gaseous GeHF3, name: trifluorogermane | ωB97M-V//ωB97X-D3(BJ) (remark: not checked against measurements) | adiabatic IP 13.24 eV | EA_ad 0.65 eV | VDE (anion) 2.94 eV
gaseous SiMe(nPr), name: methyl(propyl)silicon | ωB97M-V//ωB97X-D3(BJ) (remark: not checked against measurements) | adiabatic IP 7.48 eV
gaseous AlMe2Cl, name: chlorodimethylaluminium (DMAC) | r²SCAN-D4//ωB97X-D3(BJ) | adiabatic IP 9.24 eV
gaseous NiBr(NH2), name: amidobromonickel | B2GP-PLYP-D3(BJ)//ωB97X-D3(BJ) (remark: not checked against measurements; a ground state's spin is unsure) | adiabatic IP 9.40 eV